DFT results

- lanthanum selenite (La2(SeO3)3) (space group Pnma), substitutional C impurity at the O site (C_O), Wyckoff 8d, x = 0.06, y = 0.66, z = 0.76, optimal growth conditions for forming this defect: r2SCAN with HSE06 band edges (remark: further charges may be stable) formation energy with Fermi level at valence band top (charge +2) -0.25 eV
- LaV2O6(IO3) (space group Pbcm), antisite La on the vanadium sublattice (La_V), 4c position, (x, y, z) = (0.47, 0.25, 0), μi fixed by equilibrium with the crystal's decomposition products: r2SCAN with HSE06 band edges formation energy with Fermi level at valence band top (charge +1) 1.99 eV, formation energy with Fermi level at valence band top (charge -1) 6.80 eV, formation energy with Fermi level at valence band top (charge -2) 8.44 eV
- strontium dialuminate (SrAl4O7) (space group C2/c), substitutional Ti impurity at the Al site (Ti_Al), 8f site at (0.17, 0.09, 0.79), most favorable growth conditions for the defect: r2SCAN with HSE06 band edges formation energy with Fermi level at valence band top (charge 0) 1.31 eV
- RbBiCr4O14 (space group P2_1/c), substitutional Sn impurity at the Bi site (Sn_Bi), atomic chemical potentials pinned by the products of host decomposition: r2SCAN with HSE06 band edges formation energy with Fermi level at valence band top (charge +1) -0.73 eV
- lithium oxide (Li2O) (space group Fm-3m), substitutional Ca impurity at the Li site (Ca_Li), in the growth regime where the defect forms most readily: r2SCAN with HSE06 band edges formation energy with Fermi level at valence band top (charge +1) -1.50 eV
- orthorhombic-I zirconia, substitutional Ta impurity at the Zr site (Ta_Zr), in the growth regime where the defect forms most readily: r2SCAN with HSE06 band edges formation energy with Fermi level at valence band top (charge 0) 0.56 eV
- TlTaS3 (space group Pnma), substitutional Gd impurity at the Tl site (Gd_Tl), in the growth regime where the defect forms most readily: r2SCAN with HSE06 band edges (remark: further charges may be stable) formation energy with Fermi level at valence band top (charge +2) -0.87 eV, formation energy with Fermi level at valence band top (charge +1) 0.20 eV, formation energy with Fermi level at valence band top (charge 0) 1.29 eV
- Ba2Ti4O9F2 (space group C2/m), substitutional La impurity at the Ba site (La_Ba), in the growth regime where the defect forms most readily: r2SCAN with HSE06 band edges (remark: further charges may be stable) formation energy with Fermi level at valence band top (charge +1) -3.38 eV
- Mg2NF (space group I4_1/amd), interstitial F (F_i), in the growth regime where the defect forms most readily: r2SCAN with HSE06 band edges formation energy with Fermi level at valence band top (charge +2) 1.57 eV, formation energy with Fermi level at valence band top (charge 0) 2.94 eV
- Sr4Cu2O7 (space group P2_1/c), interstitial Cu (Cu_i), atomic chemical potentials pinned by the products of host decomposition: r2SCAN with HSE06 band edges (remark: further charges may be stable) formation energy with Fermi level at valence band top (charge +3) 0.33 eV, formation energy with Fermi level at valence band top (charge +2) 0.82 eV
- SrCa4O5 (space group C2/m), substitutional Mn impurity at the Ca site (Mn_Ca), 4i, frac. coords. 0.4 0 0.6, growth conditions minimizing the defect's E_form: r2SCAN with HSE06 band edges formation energy with Fermi level at valence band top (charge 0) 0.66 eV
- 2H-MoS2 (space group P63/mmc), Bi on Mo's site, in the growth that favours it most: r2SCAN+rVV10 with HSE06 band edges formation energy with Fermi level at valence band top (charge -1) 4.94 eV, formation energy with Fermi level at valence band top (charge -2) 6.19 eV, formation energy with Fermi level at valence band top (charge -3) 7.83 eV
- Sn7GeO16 (space group Immm), substitutional Sb impurity at the Ge site (Sb_Ge), in the growth regime where the defect forms most readily: r2SCAN with HSE06 band edges (remark: further charges may be stable; Its formation energy is below zero at every Fermi level, so either the crystal takes up this defect in bulk, or a competing phase that would limit it isn't listed) formation energy with Fermi level at valence band top (charge +1) -3.12 eV, formation energy with Fermi level at valence band top (charge 0) -0.30 eV
- scheelite LuNbO4 (space group I41/a), Lu on Nb's site, in the growth that favours it most: r2SCAN with HSE06 band edges formation energy with Fermi level at valence band top (charge +1) 2.55 eV, formation energy with Fermi level at valence band top (charge -1) 4.67 eV, formation energy with Fermi level at valence band top (charge -2) 5.79 eV
- Ti3GeO8 (space group C222), interstitial O, in the growth that favours it most: r2SCAN with HSE06 band edges (remark: further charges may be stable) formation energy with Fermi level at valence band top (charge +4) 0.26 eV, formation energy with Fermi level at valence band top (charge +3) -0.55 eV, formation energy with Fermi level at valence band top (charge +2) 0.25 eV
- kyawthuite (bismuth antimonate), substitutional Cr impurity at the Sb site (Cr_Sb), in the growth regime where the defect forms most readily: r2SCAN with HSE06 band edges formation energy with Fermi level at valence band top (charge +2) -0.47 eV, formation energy with Fermi level at valence band top (charge +1) 0.40 eV
- CdCON2H4Cl2 (space group P-1), Eu on Cd's site, in equilibrium with the phases into which the crystal would decompose: r2SCAN+rVV10 with HSE06 band edges formation energy with Fermi level at valence band top (charge +1) -1.26 eV
- inverse spinel Zn2SnO4 (space group Imma), interstitial Zn, in the growth that favours it most: r2SCAN with HSE06 band edges (remark: further charges may be stable) formation energy with Fermi level at valence band top (charge +1) -0.34 eV
- La3AlO6 (space group Cmc2_1), substitutional Pr impurity at the La site (Pr_La), lattice site 4a (0 0.11 0), growth environment most favourable for its incorporation: r2SCAN with HSE06 band edges formation energy with Fermi level at valence band top (charge 0) 0.00 eV
- Rb4ThMo4O16 (space group C2/c), substitutional Nb impurity at the Th site (Nb_Th), in the growth regime where the defect forms most readily: r2SCAN with HSE06 band edges (remark: further charges may be stable) formation energy with Fermi level at valence band top (charge +1) -2.00 eV, formation energy with Fermi level at valence band top (charge 0) 1.68 eV, formation energy with Fermi level at valence band top (charge -1) 6.06 eV, formation energy with Fermi level at valence band top (charge -2) 11.17 eV
- GaAlSb2 (space group P-4m2), Sb on Al's site, in the growth that favours it most: r2SCAN+rVV10 with HSE06 band edges (remark: further charges may be stable) formation energy with Fermi level at valence band top (charge +2) 0.47 eV, formation energy with Fermi level at valence band top (charge +1) 0.85 eV, formation energy with Fermi level at valence band top (charge 0) 1.78 eV, formation energy with Fermi level at valence band top (charge -2) 4.39 eV
- Ag6Mo10O33 (space group P-1), Cd on Ag's site, site 2i at 0.49 0.45 0.76, in equilibrium with the phases into which the crystal would decompose: r2SCAN with HSE06 band edges (remark: further charges may be stable) formation energy with Fermi level at valence band top (charge 0) 1.04 eV
- YBi(PO4)2 (space group I-4m2), substitutional Sn impurity at the Bi site (Sn_Bi), in the growth regime where the defect forms most readily: r2SCAN with HSE06 band edges (remark: further charges may be stable) formation energy with Fermi level at valence band top (charge 0) 1.29 eV
- cubic diamond (carbon), Zn at a substitutional site (Zn_C), in the growth regime where the defect forms most readily: r2SCAN with HSE06 band edges formation energy with Fermi level at valence band top (charge -1) 12.04 eV, formation energy with Fermi level at valence band top (charge -2) 15.27 eV